crystal	space group	system	functional	remark	result
Si(001)-(2×1) surface covered with adsorbed hydrogen	-	band of the twist of SiH2 bonded to two Si (2 modes per cell) at the reacting site before the step H* + H* → H2(g) (with one atom from each of two neighbouring top atoms that aren't dimerised (SiH-H and SiH-H); each site atom also has an outer H), 2.4 nm² cell	r2SCAN+rVV10	not checked against measurements	out-of-plane IR intensity per cell 0.0 km/mol
amorphous In-Ga-Zn oxide (In:Ga:Zn = 3:1:2)	-	In atom (bonded to 4 O; to 6 O without the defect; 2.69 Å from the defect) at an O vacancy (charge 0; the missing O was bonded to 2 In, 1 Ga and 1 Zn; nearest metals In at 1.7 Å, Ga at 1.8 Å, In at 2.7 Å, Zn at 2.7 Å and Ga at 3.6 Å)	r²SCAN	such values missed their lab check, which had only other elements; a learned potential made the glass	indium-115 quadrupolar coupling C_Q -317 MHz; asymmetry ηQ of the quadrupole coupling tensor 0.67
wurtzite GaN	P63mc	Au on Ga's site, charge -1, spin 1/2, about C3v symmetry, nucleus: N with 3 Ga at 1.88 to 1.90 Å and 1 Au at 2.22 Å, 2.22 Å from the atom with the most spin, mean of 3 alike	HSE	-	p-projected spin magnetization within the atom's PAW sphere 0.039 electrons
gaseous ZnMe(NMe2)	-	name: (dimethylamido)(methyl)zinc	binary-encounter-Bethe (BEB) theory on G0W0 levels//ωB97X-D3(BJ)	not checked against measurements	electron energy at the ionization cross section maximum 79 eV
α-cristobalite SiO2(101) with 4.9 single silanols per nm²	-	band of the O-H stretch of hydrogen-bonded OH bonded to Si (one mode per cell) at the reacting site before the step O-HfCl2(OH)* + H2O → O-HfCl(OH)2* + HCl (earlier: HfCl4 binds at O-H and loses Cl as HCl, then H2O replaces the grafted group's Cl with OH, releasing HCl), 1.6 nm² cell	GGA-PBEsol	-	average interatomic distance in the bonds that stretch 1.000 Å
reaction Mo(C6H6)(CO)3* + O* → Mo(CO)3* + cyclo[CH(O)CHCHCHCHCH]* on Mo(110) precovered with 9.1 O per nm²	-	1.75 nm² cell	r2SCAN+rVV10//rev-vdW-DF2	the same calculation in rev-vdW-DF2 missed its lab check on clean surfaces' barriers; the path's real top is probably higher; only an estimate, as no saddle converged	Ea relative to separately adsorbed reactants 4.47 eV
wurtzite OZn	-	Mo substituting for Zn, charge +3, spin 1/2, about Cs symmetry, nucleus: O with 3 Zn at 1.95 to 1.98 Å and 1 Mo at 2.16 Å, 2.16 Å from the atom with the most spin	DD-PBE0 on HSE06 geometries	-	isotropic ¹⁷O hyperfine constant A_iso 2.35 MHz; axial component of the ¹⁷O hyperfine tensor, (A∥ − A_iso)/2 -1.86 MHz; net unpaired spin inside the atomic Voronoi polyhedron 0.016 electrons
HCl-modified (6.9 nm⁻²) reconstructed a-InGaZnO4 surface with OH	-	recoil ejection of ZnCl2 from the surface, kick along the outward normal to the group ZnCl2 as a whole, which has 2 Zn-Cl bonds to the surface and whose Zn lies 2.13 Å below the highest atom, 1.16 nm² cell at 0 K	r²SCAN	not checked against measurements; a learned potential made the glass	energy required to fully detach neutral ZnCl2 without re-optimisation of either fragment 3.17 eV
clean iridium (111) surface	-	ordered monolayer of the alkyne C20H38 (R-C≡CH → RCC* + ½ H2, R = octadecyl), 3.93 molecules per nm², 1 per cell	rev-vdW-DF2	this kind of calculation missed its lab check	monolayer height, measured from the uncoated surface's highest atom to the molecules' highest atom with H omitted 17.8 Å
amorphous In-Ga-Zn oxide (In:Ga:Zn = 2:3:1)	-	In atom (bonded to 5 O; 3.16 Å from the defect) at an O vacancy holding one H (charge +1; as H on metal; the missing O was bonded to 1 In, 1 Ga and 1 Zn; nearest metals In at 1.7 Å, Zn at 2.1 Å, Ga at 2.4 Å, In at 3.2 Å and In at 3.4 Å)	HSE06 on r2SCAN geometries	such values missed their lab check, which had only other elements; a learned potential made the glass; includes a lasting rearrangement of the glass; the sign means little, as η is near 1	indium-115 quadrupolar coupling C_Q -149 MHz
BaO in the rock-salt structure with Mg occupying 2 of the 16 Ba sites in the cell	-	one quasi-random cell, stress-free, space group Cm, pseudocubic axes a ≤ b ≤ c	LDA	the same calculation in PBEsol on the r2SCAN+rVV10 structure missed its lab check	ion-clamped dielectric constant in the a direction 4.24; optical dielectric constant along the b axis 4.24; high-frequency dielectric constant along c 4.26
hafnon (HfO4Si)	-	Si–vacancy complex (Si(Hf)–Va(Hf)), in its lowest form at each charge	HSE	not checked against measurements	relaxation volume in charge state 0 6.0 Å^3
wurtzite AlN	-	Pt substituting for Al, charge 0, spin 3/2, about C3v symmetry, nucleus: N with 4 Al at 1.89 to 1.91 Å, 3.11 Å from the atom with the most spin	DD-PBE0 on HSE06 geometries	-	isotropic hyperfine parameter A_iso of ¹⁴N 2.00 MHz; ¹⁴N anisotropic hyperfine constant b (A∥ = a + 2b) 0.49 MHz; ¹⁴N quadrupole coupling constant e²qQ/h 0.06 MHz; net unpaired spin inside the atomic Voronoi polyhedron 0.030 electrons
non-crystalline In-Ga oxide of metal composition In:Ga = 1:5	-	O atom (bonded to 1 In and 2 Ga at 1.91 to 2.16 Å), defect-free, quenched sample 8	HSE06 on r2SCAN geometries	such values missed their lab check; a learned potential made the glass	nuclear quadrupole coupling constant C_Q of ¹⁷O 5.49 MHz
gas-phase oxidative-addition TS for RhCl3 + CH3CH2I → Rh(C2H5)Cl3I	-	singlet path	ωB97X-D3(BJ)	-	imaginary frequency magnitude 192 1/cm; length of the additional Rh-C bond between the two reactants 2.48 Å; Mayer bond order of the additional Rh–C bond between the two reactants 0.17; length of the additional Rh-H bond between the two reactants 2.09 Å; Mayer bond order of the additional Rh–H bond between the two reactants 0.13; q_Hirshfeld (first reactant fragment) -0.21 e
V_O with 2 N substituting for 2 adjacent O, near the amorphous La2O3/amorphous SiO2 interface	-	1.8 Å into the amorphous La2O3 from interface 1	HSE	one site in one model; the defect moves or rebonds away from this site	net spin polarization N↑ − N↓ in charge state -2 0.00 Bohr magnetons; Hirshfeld spin population of the most spin-polarized atom, La, charge state -2 0.11 Bohr magnetons
gas-phase reaction MoO2(acac)2 + C6H5OH → MoO(OC6H5)(acac)2(OH)	-	second reactant: a molecular model of a phenolic hydroxyl; surface modeled: an oxidised carbon mask, or a resist; acac: acetylacetonate	r2SCAN-D4//ωB97X-D3(BJ)	not checked against measurements	activation enthalpy at 298 K relative to the separated reactants on the singlet surface 62.9 kJ/mol
diffusion of Y along the (10-11)[1-210] symmetric tilt GB in hcp Ru	-	-	RPBE	the same calculation in r2SCAN missed its lab check	Em of the substitutional Y–Ru vacancy pair along [1-210] 2.31 eV; Em of the substitutional Y–Ru vacancy pair along [10-1-2] 2.98 eV
cleavage of SiHCl3* into SiCl3* + H* on a Mo3Si(110) slab terminated by Si and pre-covered by 3.7 N(CH3)2 per nm²	-	1.35 nm² cell	rev-vdW-DF2	the layer rearranges into a higher form than its reference, and a lower one may exist; the search may have missed a lower arrangement of the layer	stretched Si-H bond length in the TS geometry (bond breaking) 1.55 Å; transition-state imaginary-mode wavenumber with immobile slab atoms, sign dropped 96 1/cm; net QTAIM charge on the adsorbate in the transition state -0.18 e; ΔZPE‡ (forward) -0.05 eV
amorphous mixed oxide of indium, gallium and zinc in the atomic proportions 3:1:1	-	Ga atom (bonded to 5 O; 2.97 Å from the defect) at interstitial H (charge -1; as a hydroxyl; nearest metals Zn at 2.6 Å, In at 2.9 Å, In at 2.9 Å, Ga at 3.0 Å and In at 3.1 Å)	r²SCAN	such values missed their lab check; a learned potential made the glass; it may ionize in a larger cell; metals trap two of the electrons, and in HSE06 such forms are almost never as stable as charge +1	NQCC C_Q for Ga-71 15.0 MHz; asymmetry ηQ of the quadrupole coupling tensor 0.45
amorphous mixed oxide of indium, gallium and zinc in the atomic proportions 2:1:3	-	O atom (bonded to 1 In, 1 Ga and 1 Zn; 3.09 Å from the defect) at an O vacancy holding one H (charge +1; as H on metal; the missing O was bonded to 1 Ga and 3 Zn; nearest metals Zn at 1.8 Å, Zn at 2.0 Å, Zn at 2.3 Å, Ga at 2.9 Å and Zn at 3.4 Å)	LAK on r2SCAN geometries	such values missed their lab check; a learned potential made the glass	nuclear quadrupole coupling constant C_Q of ¹⁷O 5.22 MHz
amorphous HfAl2O5	-	one Ar atom, at one cell's lowest site, centred 0.64 Å from the nearest atom of the undisturbed glass, closest contact Ar to Al 2.63 Å	rev-vdW-DF2 on r2SCAN+rVV10 geometries	not checked against measurements; a learned potential made the glass; bonds of the glass change	incorporation energy relative to the isolated gas species (negative if bound) 1.39 eV
gas-phase protolysis Sn(N(CH3)2)4 + N2H4 → Sn(N(CH3)2)3(NH2NH) + HN(CH3)2	-	-	PW6B95-D3(BJ)//ωB97X-D3(BJ)	-	molar reaction enthalpy ΔrH at T = 298 K 4.8 kJ/mol
Mo2C	Pbcn	ζ-Fe2N-type structure, axes a < c < b, in shear on (010) along [001], other stresses relaxed	r²SCAN	past the first instability in r2SCAN	ε⊥ (normal to the slip plane) at shear strain γ = 21% -0.1 %; ε⊥ (normal to the slip plane) at shear strain γ = 21.9% -0.3 %
aqueous cleavage of the Hf-O bond of Hf(OH)3-OAl(OH)2(H2O) (a cluster model of doped or mixed HfO2) by water	-	3 further explicit waters, in pure water, hydrolysis	PBE0-D3(BJ)/SMD//B3LYP-D4	this method missed its lab check; includes the metal's uptake of water; the metal may hold too few waters; forms with a further bridge, which can be much lower, were left out	ΔG(separated reactants → TS) at 25 °C for Hf–O rupture -13.0 kJ/mol
cation-codoped polar orthorhombic ZrO2 containing Zn (6.25% of cation sites) and W (6.25% of cation sites)	-	stress-free, one quasi-random Zr28Zn2W2O64 cell	LDA	not checked against measurements	Hill average of the bulk modulus, KH 209 GPa; shear modulus (Voigt–Reuss–Hill average) 98 GPa
Ge-for-Ti substitution in amorphous Ti42Si8N50	-	mean over sites	RPBE on r2SCAN geometries	not checked against measurements; a learned potential made the glass; some hops don't start from their lowest state; sites were chosen for an easy hop of the host's atom	E_bind to an adjacent Ti vacancy (> 0 for attraction) 0.34 eV
bare m-WO3(001) surface	-	etch step CHF3(g) → CHF2 (on 1 O) + F (on 1 W) (CHF3 breaking its C-F bond), 1.08 nm² cell	transition-state theory on ωB97M-V//r2SCAN+rVV10	not checked against measurements; a lower path may exist	log10 of the reaction rate per free site (s⁻¹) from the gas at 1 Torr and 25 °C -20.6; log10 of the reaction rate per free site (s⁻¹) from the gas at 1 Torr and 250 °C -11.3; log10 of the reaction rate per free site (s⁻¹) from the gas at 1 Torr and 600 °C -6.1; log10 k_ads→TS (s⁻¹) at 25 °C, adsorbed state as reactant -17.5; log10 k_ads→TS (s⁻¹) at 250 °C, adsorbed state as reactant -4.9; log10 k_ads→TS (s⁻¹) at 600 °C, adsorbed state as reactant 1.8
titanium-doped o-HfO2 (Pbcn), dopant content 6.25% of cation sites	-	clamped to the polar phase's (001) plane at +2% biaxial strain, in its own lowest orientation, one quasi-random Hf30Ti2O64 cell	GGA-PBEsol	not checked against measurements	smallest of the three pseudocubic lattice parameters 5.098 Å; pseudocubic lattice parameter bpc, with apc ≤ bpc ≤ cpc 5.323 Å; long-axis lattice parameter of the pseudocubic cell 5.506 Å
orthorhombic Bi2O9SrTa2	Cmc21	Ce substituting for Sr, with the pure elements as reservoirs	rev-vdW-DF2 with HSE06 band edges	not checked against measurements	formation energy ΔEf with the Fermi level at the center of the bandgap -2.26 eV; favoured charge state with the Fermi energy at the middle of the band gap 2 e
HfS2 (P-3m1) with Nb on 11.1% of the Hf sites (1.7×10²¹ cm⁻³)	-	bulk layered crystal, periodic array of neutral dopants, at the undoped r2SCAN+rVV10 lattice, no spin-orbit coupling	LAK on r2SCAN+rVV10 geometries	not checked against measurements; its carriers are neither clearly free nor bound	host-core-aligned shift of the valence band maximum (VBM) with doping -0.014 eV; valence-band-edge spectral weight after doping 100 %; Nb contribution to the valence band maximum 0.1 %; Ev(minority spin) − Ev(majority spin) -0.002 eV
CeO2	Fm-3m	(110) cleavage, fluorite-type structure, cut between atomic planes 1.92 Å apart, with Ce and O outermost on both sides	HSE06 on r2SCAN geometries	not checked against measurements; may depend on the slab's thickness	Griffith work of fracture after relaxation in a 1×1 in-plane cell (both fracture surfaces together) 2.34 J m⁻²